First-principles data

Ga2PAs (space group P3m1, no. 156), +1.5% shear strain between [11-20] and [1-100]; GGA-PBEsol; frequency of the lowest Γ-point optical mode (negative values denote imaginary frequencies) 63.18 cm^-1
Mn3RuSi4 (space group R3, no. 146), at 4 GPa; SevenNet-0 (machine-learned potential); cell volume per atom 11.6 Å³/atom
half-Heusler TiCoSb (space group F-43m), -3% biaxial strain in the (111) plane, other dimensions held; revPBE; calculated smallest direct gap 1.778 eV
zinc germanium nitride (ZnGeN2) (space group R-3m, no. 166), +0.5% biaxial strain in the (10-10) plane; r²SCAN; effective mass of electrons 0.35 m₀